[r²SCAN+rVV10] clean TiN (100) facet, reaction Ru(EtCp)2 → C14H17Ru* + H* (by C-H scission, on the surface's metal atoms; Ru(EtCp)2 = bis(ethylcyclopentadienyl)ruthenium) at a full inhibitor layer of 1-octanethiol (bound by OctSH → C8H17S* + ½ H2; 5.6 per nm²), 1.78 nm² cell (remark: not checked against measurements; from a constrained structure, not a true saddle): ETS − E(separated reactants) = 6.59 eV, ΔETS, inhibited minus uninhibited surface, each at its best site = 6.27 eV
[optB88-vdW//r²SCAN+rVV10] aminated m-HfO2(001) with 3.8 bridging NH2/nm² and 3.8 bridging OH/nm², HfCl4 adsorbed on a full inhibitor layer of aniline (bound by aniline + NH2* → C6H6N* + NH3; 3.8 per nm²), less one molecule per cell,, 1.06 nm² cell (remark: not checked against measurements; the slab has a lower form): adsorption energy for molecular (undissociated) adsorption, negative if favourable = -1.80 eV